Calculated properties

Q: What does r²SCAN give for a H interstitial defect neighboring a S substitutional in Ge (at the measured lattice, charge +1, atom: Ge with 1 H at 1.53 Å and 3 Ge at 2.42 Å, 1.5 Å from the defect)?
A: The Bader charge of Ge (ground state) is 0.24 e and the change in the Bader charge of Ge (from the perfect crystal) is 0.24 e.